compound & symmetry & theory & result \\
\hline
C2HCl5 & No. 62 & rVV10 & average electron effective mass 2.02 m_e \\
WMo5N3 & No. 156 & r²SCAN+SOC & enthalpy of formation -0.3 eV/atom \\